Calculated properties

r2SCAN+D4 gives hexagonal boron nitride a crystal density of 2.31 g cm⁻³ and an E_compound − E_competing phases of -1227 meV atom⁻¹. Experiment gives BN (P63/mmc) a density of 2.28 g/cm³ (hexagonal).

PBEsol gives Ba₃AgN (Pm3̄m) a crystal density of 5.44 g cm⁻³, an E_compound − E_competing phases of 134 meV atom⁻¹ and a density of states at the Fermi energy of 0.89 per eV per atom.

HSE06 gives ordered Sn₀.₁Ge₀.₉ (I4̄) a V/N of 24.0 A^3/atom.

PBEsol predicts that Sc₆B₈NF (P3m1) has an E_f of -1.24 eV per atom.

r2SCAN+rVV10 predicts that CsPa₃O₂N₄ (P2₁/m) has a magnetic moment of 0.00 μB per atom.

r2SCAN+rVV10 gives the (114) surface of LiAlSiTe4 (I-4) (remark: perhaps lowered by a distortion) a surface energy σ of 0.55 J/m².

r2SCAN predicts that NiPtPb₃ (Pmma) (spin polarisation off) has a crystal density of 12.72 g cm⁻³, a cohesive energy E_c of 3.80 eV per atom and a density of states at the Fermi energy of 0.424 per eV per atom.

r2SCAN gives Ge₃TeSe₂ (101) (Pnma) a surface energy σ of 0.17 J/m².